PdNb2S4TeSe (space group Cm) by rVV10 -> bulk modulus 40 GPa
Sn2PbSiO8 (space group C2/m) by DFT-PBEsol -> bulk modulus 186 GPa
Sc2Zr3Zn2 (space group R3m) by PET-MAD-S 1.6 (machine-learned potential) -> bulk modulus 73 GPa
Li2HgGeS2Te2 (space group C2) by DFT-r2SCAN -> bulk modulus 35 GPa
MgCd4Se5 (space group I-4m2) by PET-OMAD-S (machine-learned potential) -> bulk modulus 50 GPa
Pd4Au3Al (space group I4/mmm) by PET-OMat-S (machine-learned potential) -> bulk modulus 150 GPa
ScTaAg (space group P4/nmm) by DFT-PBEsol -> bulk modulus 111 GPa
AgZr2Al (space group P4/mmm) by DFT-PBEsol -> bulk modulus 114 GPa
Cd6S5Te (space group P3m1) by Stillinger-Weber (force field) -> bulk modulus 59 GPa
AlGaPSb (space group Cc) by DFT-PBEsol -> bulk modulus 67 GPa
CaRhP (space group P63/mmc) by PET-OMat-S (machine-learned potential) -> bulk modulus 95 GPa
TiOsIrIn (space group F-43m) by DFT-PBEsol -> bulk modulus 241 GPa
Mn2VO4 (space group C2/m) by MACE-MPA-0 (machine-learned potential) (remark: not the ground state) -> bulk modulus 148 GPa
TaNb4 (space group I4/m) by DFT-PBEsol -> bulk modulus 187 GPa
Rb2CdI3Cl (space group Immm) by DFT-PBEsol -> bulk modulus 16 GPa
Sr2YAuO6 (space group Fm-3m) by optPBE-vdW -> bulk modulus 132 GPa